Computed values

With transition-state theory on HSE06-D3(BJ)//r²SCAN+rVV10, we obtain for the reaction N-H* + Hf(NMe2)4 → N-Hf(NMe2)3* + HNMe2 (Hf(NMe2)4 = tetrakis(dimethylamido)hafnium) at a full inhibitor layer of 1,2-ethanedithiol (bound by ethanedithiol + NH2* → C2H5S2* + NH3; 3.4 per nm²) on amorphous Si₃N₄ with 4.3 NH₂ and 4.3 NH per 100 Å² of surface (A = 1.16 nm², P = 10 Pa) (remark: not checked against measurements; an unconfirmed saddle; its edge-sharing tetrahedra may be unusually reactive; one patch of a glass that a learned potential made; the reference layer relaxed to a lower form; the slab has a lower form; with estimated vibrations) a base-10 logarithm of the unimolecular rate constant from the adsorbed state in s⁻¹ at 250 °C of -11.6.

Calculations on the reaction acetone → acetone* (bound by its C and its O) on a-HfO₂ slab with 6.7 surface OH per nm² (A = 1.19 nm², P = 10 Pa) with transition-state theory on HSE06-D3(BJ)//r²SCAN+rVV10 (remark: r2SCAN+rVV10 missed its lab check on sticking probabilities; one patch of a glass that a learned potential made; with estimated vibrations) yield a base-10 logarithm of the unimolecular rate constant from the adsorbed state in s⁻¹ at 250 °C of 6.1.

Calculations on the reaction O-[C3H9Si]* + Ru(EtCp)(NC4H4) → O-Ru(NC4H4)* + [C3H9Si]EtCp (Ru(EtCp)(NC4H4) = (ethylcyclopentadienyl)(pyrrolyl)ruthenium) at a full inhibitor layer of (dimethylamino)trimethylsilane (bound by SiMe3(NMe2) + H* → SiC3H9* + C2H7N; 2.8 per nm²) on a-SiO₂ slab with 4.1 surface OH per nm² (A = 1.45 nm², P = 10 Pa) with transition-state theory on ωB97M-V//r²SCAN+rVV10 (remark: not checked against measurements; from a constrained structure, not a true saddle; one patch of a glass that a learned potential made; the slab has a lower form; with estimated vibrations) yield a base-10 logarithm of the unimolecular rate constant from the adsorbed state in s⁻¹ at 250 °C of -33.1.

Calculations on the reaction [C4H9S]* + SiH(NMe2)3 → NMe2* + [C4H9S]SiH(NMe2)2 (SiH(NMe2)3 = tris(dimethylamino)silane) at a full inhibitor layer of butanethiol (bound by BuSH → C4H9S* + ½ H2; 5.7 per nm²) on bare Ru(0001) (1.57 nm² cell, gas at 10 Pa) with transition-state theory on optB88-vdW//r²SCAN+rVV10 (remark: not checked against measurements; from a constrained structure, not a true saddle; with estimated vibrations) yield a base-10 logarithm of the unimolecular rate constant from the adsorbed state in s⁻¹ at 250 °C of -52.7.

With transition-state theory on rev-vdW-DF2//r²SCAN+rVV10, we obtain for the reaction [C5H14NSi]* + HfI4 → I* + [C5H14NSi]HfI3* at a full inhibitor layer of (dimethylamino)trimethylsilane (bound by SiMe3(NMe2) → SiC5H14N* + ½ H2; 2.0 per nm²) on bare W(110) (1.48 nm² cell, gas at 10 Pa) (remark: not checked against measurements; the top may be a constrained point on the way into the layer; with estimated vibrations) a base-10 logarithm of the unimolecular rate constant from the adsorbed state in s⁻¹ at 250 °C of 0.6.

Calculations on the reaction Hf(MeCp)2Me(OMe) → Hf(MeCp)2(OMe)* + Me* (opening one of the surface's Si-Si bonds; Hf(MeCp)2Me(OMe) = methoxo(methyl)bis(methylcyclopentadienyl)hafnium) on Si(100)-2×1:H, with a single H on every dimer atom (A = 1.18 nm², P = 10 Pa) with transition-state theory on ωB97M-V//r²SCAN+rVV10 (remark: r2SCAN+rVV10 missed its lab check on sticking probabilities; from a constrained structure, not a true saddle; with estimated vibrations) yield a base-10 logarithm of the unimolecular rate constant from the adsorbed state in s⁻¹ at 250 °C of -3.5.

Calculations on the reaction HfCp(NMe2)3 → C11H22HfN3* + H* (by C-H scission; HfCp(NMe2)3 = (cyclopentadienyl)tris(dimethylamido)hafnium) on pristine (100) surface of TiC (A = 1.21 nm², P = 10 Pa) with transition-state theory on optB88-vdW//r²SCAN+rVV10 (remark: r2SCAN+rVV10 missed its lab check on sticking probabilities; with estimated vibrations) yield a base-10 logarithm of the unimolecular rate constant from the adsorbed state in s⁻¹ at 250 °C of 2.3.

Calculations on the reaction [C6H6N]* + Ru(chd)(CO)3 → [C6H6N]Ru(chd)(CO)2* + CO (Ru(chd)(CO)3 = tricarbonyl(1,3-cyclohexadiene)ruthenium) at a full inhibitor layer of aniline (bound by aniline → C6H6N* + ½ H2; 4.5 per nm²), less one molecule per cell, on pristine (100) surface of TiN (A = 1.78 nm², P = 10 Pa) with transition-state theory on optB88-vdW//r²SCAN+rVV10 (remark: not checked against measurements; a spectator ligand has slipped on or left its metal; an unconfirmed saddle; with estimated vibrations) yield a base-10 logarithm of the unimolecular rate constant from the adsorbed state in s⁻¹ at 250 °C of -9.1.

With transition-state theory on optB88-vdW//r²SCAN+rVV10, we obtain for the reaction Ru(EtCp)* + H2 → RuH(EtCp)* + H* (with that H on an atom that held the fragment) on amorphous WO3 with 4.1 OH per nm² (a model of tungsten's native oxide), carrying the product of O-H* + Ru(EtCp)(dmpd) → O-Ru(EtCp)* + Hdmpd (A = 1.46 nm², P = 10 Pa) (remark: not checked against measurements; one patch of a glass that a learned potential made; the adsorbed and transition states count from slightly different forms of the surface; the precursor's own reaction is doubtful; the reference surface relaxed to a lower form) a base-10 logarithm of the unimolecular rate constant from the adsorbed state in s⁻¹ at 250 °C of 1.5.

Calculations on the reaction Ta(NtBu)(NMe2)3 → Ta(NtBu)(NMe2)2* + NMe2* (Ta(NtBu)(NMe2)3 = (tert-butylimido)tris(dimethylamido)tantalum) at a full inhibitor layer of butanethiol (bound by BuSH → C4H9S* + ½ H2; 5.9 per nm²) on bare Mo(110) surface (A = 1.54 nm², P = 10 Pa) with transition-state theory on rev-vdW-DF2//r²SCAN+rVV10 (remark: not checked against measurements; from a constrained structure, not a true saddle; with estimated vibrations) yield a base-10 logarithm of the unimolecular rate constant from the adsorbed state in s⁻¹ at 250 °C of -69.9.

With transition-state theory on ωB97M-V//r²SCAN+rVV10, we obtain for the reaction Ge-H* + PH2(tBu) → Ge-PH2* + isobutane (PH2(tBu) = (tert-butyl)phosphine) on Si0.5Ge0.5(100)-(2×1), with one H on each dimer atom (1.22 nm² cell, gas at 10 Pa) (remark: r2SCAN+rVV10 missed its lab check on sticking probabilities; a lower path may exist; a structure isn't fully relaxed; its electronic state is in doubt; one random arrangement of the alloy; with estimated vibrations) a base-10 logarithm of the unimolecular rate constant from the adsorbed state in s⁻¹ at 250 °C of -20.5.

With transition-state theory on optB88-vdW//r²SCAN+rVV10, we obtain for the reaction Hf(MeCp)2Me2 → Hf(MeCp)2Me* + Me* (Hf(MeCp)2Me2 = dimethylbis(methylcyclopentadienyl)hafnium) on bare Cu(111) surface (A = 1.48 nm², P = 10 Pa) (remark: r2SCAN+rVV10 missed its lab check on sticking probabilities) a base-10 logarithm of the unimolecular rate constant from the adsorbed state in s⁻¹ at 250 °C of 1.9.

With transition-state theory on HSE06-D3(BJ)//r²SCAN+rVV10, we obtain for the reaction O-[C3H9Si]* + InMe3 → O-InMe2* + [C3H9Si]Me (InMe3 = trimethylindium) at a full inhibitor layer of (dimethylamino)trimethylsilane (bound by SiMe3(NMe2) + H* → SiC3H9* + C2H7N; 2.7 per nm²), less one molecule per cell, on a-Al₂O₃ slab with 7.2 surface OH per nm² (A = 1.11 nm², P = 10 Pa) (remark: not checked against measurements; its electronic state is in doubt; one patch of a glass that a learned potential made; the slab has a lower form; with estimated vibrations) a base-10 logarithm of the unimolecular rate constant from the adsorbed state in s⁻¹ at 250 °C of -22.9.

Calculations on the reaction Zr(NMe2)4 → Zr(NMe2)3* + NMe2* (Zr(NMe2)4 = tetrakis(dimethylamido)zirconium) at a full inhibitor layer of aniline (bound by aniline + OH* → C6H6N* + H2O; 2.3 per nm²), less one molecule per cell, on hydroxylated (1̄11) surface of monoclinic ZrO₂, with 4.5 bridging OH groups per nm² (A = 1.33 nm², P = 10 Pa) with transition-state theory on rev-vdW-DF2//r²SCAN+rVV10 (remark: not checked against measurements; with estimated vibrations) yield a base-10 logarithm of the unimolecular rate constant from the adsorbed state in s⁻¹ at 250 °C of 9.1.

With transition-state theory on HSE06-D3(BJ)//r²SCAN+rVV10, we obtain for the reaction [C4H9O3P]* + MoCl5 → Cl* + [C4H9O3P]MoCl4* at a full inhibitor layer of butylphosphonic acid (bound by BuPO3H2 → PC4H10O3* + H*; 2.8 per nm²), less one molecule per cell, on wurtzite CoO(0001) with 5.7 bridging OH per nm² (a model of native cobalt oxide) (A = 1.40 nm², P = 10 Pa) (remark: not checked against measurements; a lower path may exist; from a constrained structure, not a true saddle; its electronic state is in doubt; the reference layer relaxed to a lower form; the top may be a constrained point on the way into the layer; with estimated vibrations) a base-10 logarithm of the unimolecular rate constant from the adsorbed state in s⁻¹ at 400 °C of 1.3.

With transition-state theory on optB88-vdW//r²SCAN+rVV10, we obtain for the reaction O-H* + Ru(EtCp)2 → O-Ru(EtCp)* + EtCpH (Ru(EtCp)2 = bis(ethylcyclopentadienyl)ruthenium) at a full inhibitor layer of 3-hexyne (bound by hexyne + H* → C6H11*; 2.7 per nm²) on amorphous MoO₃ with an OH density of 4.1 nm⁻², as a model of native Mo oxide (A = 1.46 nm², P = 10 Pa) (remark: not checked against measurements; a higher saddle may lie on the way; a lower path may exist; from a constrained structure, not a true saddle; one patch of a glass that a learned potential made; with estimated vibrations) a base-10 logarithm of the unimolecular rate constant from the adsorbed state in s⁻¹ at 250 °C of -9.9.